{"compound": "a-Ga2O3", "system": "Ga atom (neighbours O at 1.83, 1.85, 1.85 and 1.90 Å; nearest metal Ga at 2.80 Å), defect-free quenched configuration #1", "method": "LAK ΔSCF on r²SCAN geometries", "remark": "not checked against measurements; a learned potential made the glass", "Ga 2p core-level binding energy shift relative to the Ga average in the defect-free film [eV]": 0.19}
{"compound": "amorphous InGaZnO4 (cooled at 270 K/ps)", "system": "Ga atom (with a share of the trapped electrons; neighbours O at 1.90, 1.95 and 1.97 Å; nearest metal In at 2.76 Å; 1.08 Å from the defect) at an O vacancy (charge 0; the missing O was bonded to 2 In and 1 Ga; nearest metals Ga at 1.1 Å, In at 2.0 Å, In at 3.0 Å, Zn at 3.2 Å and In at 3.6 Å)", "method": "r²SCAN ΔSCF", "remark": "not checked against measurements; a learned potential made the glass; includes a lasting rearrangement of the glass", "Ga 2p core-level binding energy shift relative to the Ga average in the defect-free film [eV]": -0.57}